Computed values

We ran r2SCAN+rVV10 on an unsupported 6-cation-layer (100) slab cleaved from ferroelectric o-Hf0.5Zr0.5O2 (Pca21) (c-axis polar, Hf and Zr planes alternating, (1×2) cell, no adsorbates, 1 Ba substituted for Hf and 1 O vacancy in each 51 Å² cell, dopants in the first cation layer at the face of lower vacuum level before doping) (remark: not checked against measurements) and found that its incorporation energy per Ba dopant from rocksalt BaO, with monoclinic HfO2 as by-product is -1.288 eV per Ba and its doping-induced change in the work function difference between faces (initially higher vacuum-level face minus initially lower) is 1.85 eV.